First-principles data

At the PBEsol level, Mg5S4Se in I4/mmm (remark: doubtful: it includes the strain energy of another functional's geometry) shows a formation energy of -1.44 eV per atom.